Computed values

Zr₂TiN₂ (space group C2/m) was studied in r²SCAN, where its field gradient Vzz (Ti) equals -6.49 ×10²¹ V/m², its field gradient's asymmetry (Ti) equals 0.37, its quadrupole coupling size (Ti) equals 38.8 MHz and its highest NQR line (Ti) equals 8.19 MHz.
Within r²SCAN, the 121Sb Mössbauer parameters of RbNa₂SbF₆ (space group R3) is found to have an isomer shift against InSb (Sb) of -7.51 mm/s, a quadrupole coupling (Sb) of 10.52 mm/s, a field gradient Vzz (Sb) of -24.0 ×10²¹ V/m² and a field gradient's asymmetry (Sb) of 0.00.
Within r²SCAN, Y₁₂Fe₆Sb (space group Im3̄) is found to have a formation energy of -0.1 eV per atom.
K₄CdCl₆ (space group R3̄c) was studied in r2SCAN+rVV10, where its nearest neighbours (Cd–Cl) equals 2.64 Å and its nearest neighbours (K–Cl) equals 3.06 Å.